Crystal, Symmetry, Case, Theory, Remark, Result, lab value
diamond cubic silicon, -, Wᵢ center, r2SCAN with HSE06 band edges, -, charge-state transition level (+1/0) referenced to the VBM 0.46 eV; donor ionization energy (+1/0) 0.69 eV, "Si (Fd-3m): defect level above the valence band = 0.4 eV (for W, donor, probably interstitial)"
Hf3ZrO8, I-42m, "Co on Hf's site, site 4d at 0 0.5 0.25", HSE, further charges may be stable, charge-state transition level (−2/−3) referenced to the VBM 5.68 eV; charge-state transition level (−2/−3) under the CBM 0.50 eV, -
silver zinc phosphate (AgZnPO₄), "P2₁, No. 4", "C_O center, Wyckoff position 2a (0.33, 0.47, 0.16)", HSE, -, charge-state transition level (+2/+1) referenced to the VBM 0.74 eV; charge-state transition level (+2/+1) under the CBM 3.15 eV; charge-state transition level (+1/0) referenced to the VBM 0.90 eV; donor ionization energy (+1/0) 2.99 eV; acceptor ionization energy (0/−1) 2.58 eV; charge-state transition level (0/−1) under the CBM 1.31 eV, -
dysprosium oxide (Dy₂O₃), "Ia-3, No. 206", P_O center, HSE, further charges may be stable; 4f levels left out, charge-state transition level (+3/+1) referenced to the VBM 2.42 eV; charge-state transition level (+3/+1) under the CBM 3.06 eV; charge-state transition level (+1/−1) referenced to the VBM 3.46 eV; charge-state transition level (+1/−1) under the CBM 2.03 eV, -
zinc-blende indium phosphide, -, O_P center, DD-RSH-CAM, -, charge-state transition level (+1/0) referenced to the VBM 1.12 eV; donor ionization energy (+1/0) 0.34 eV, -
Sr3MoO6, P21/c, "Mo on Sr's site, site 2a at 0 0 0", r2SCAN with HSE06 band edges, further charges may be stable, charge-state transition level (+5/+4) referenced to the VBM 1.19 eV; charge-state transition level (+5/+4) under the CBM 2.51 eV; charge-state transition level (+4/+3) referenced to the VBM 2.95 eV; charge-state transition level (+4/+3) under the CBM 0.74 eV, -
Ba₂ZnN₂, "I4/mmm, No. 139", Al_Zn center, r2SCAN with HSE06 band edges, -, charge-state transition level (+1/0) referenced to the VBM 0.98 eV; donor ionization energy (+1/0) 0.29 eV, -
AgGaTeSe, Cc, N on Se's site, r2SCAN+rVV10 with HSE06 band edges, -, acceptor ionization energy (0/−1) 0.03 eV; charge-state transition level (0/−1) under the CBM 1.26 eV, -
Ca₄P₆O₁₉, "P-1, No. 2", "Mg_Ca center, Wyckoff site 2i, x = 0.03, y = 0.18, z = 0.15", r2SCAN with HSE06 band edges, -, charge-state transition level (0/−2) referenced to the VBM 4.70 eV; charge-state transition level (0/−2) under the CBM 2.73 eV, -
MgHgSe₂, "P3m1, No. 156", Hg_Se center, HSE, further charges may be stable, charge-state transition level (+2/0) referenced to the VBM 1.08 eV; charge-state transition level (+2/0) under the CBM 0.06 eV, -
barium trisulfide (BaS₃), "P-42₁m, No. 113", "N_S center, site multiplicity 4, Wyckoff letter e, coordinates 0.18 0.68 0.48", HSE, -, charge-state transition level (+1/0) referenced to the VBM 0.49 eV; donor ionization energy (+1/0) 1.98 eV; acceptor ionization energy (0/−1) 1.81 eV; charge-state transition level (0/−1) under the CBM 0.66 eV, -
BaCuSeF, "P4/nmm, No. 129", Br_Se center, HSE, -, charge-state transition level (+1/−1) referenced to the VBM 2.10 eV; charge-state transition level (+1/−1) under the CBM 0.45 eV, -
MgCdSe₂, "R3m, No. 160", V_Cd center, HSE, further charges may be stable, charge-state transition level (+2/0) referenced to the VBM 0.65 eV; charge-state transition level (+2/0) under the CBM 1.66 eV; acceptor ionization energy (0/−1) 0.98 eV; charge-state transition level (0/−1) under the CBM 1.32 eV; charge-state transition level (−1/−2) referenced to the VBM 1.01 eV; charge-state transition level (−1/−2) under the CBM 1.30 eV, -
Y3GaS6, Cmc21, "Zr on Y's site, site 4a at 0 0.1 0", HSE, -, charge-state transition level (+1/0) referenced to the VBM 2.54 eV; donor ionization energy (+1/0) 0.55 eV; acceptor ionization energy (0/−1) 2.60 eV; charge-state transition level (0/−1) under the CBM 0.50 eV, -
Ba₂Y(CO₃)₂F₃, "Pbcn, No. 60", "N_O center, Wyckoff position 8d at (0.2, 0.12, 0.86)", DD-RSH-CAM, -, charge-state transition level (+1/0) referenced to the VBM 2.82 eV; donor ionization energy (+1/0) 7.31 eV; acceptor ionization energy (0/−1) 5.15 eV; charge-state transition level (0/−1) under the CBM 4.98 eV, -
Sr₂GaAlSe₅, "Cmc2₁, No. 36", "Ga_Sr center, Wyckoff position 4a (0, 0.12, 0.38)", HSE, further charges may be stable, charge-state transition level (+1/−1) referenced to the VBM 1.10 eV; charge-state transition level (+1/−1) under the CBM 1.17 eV, -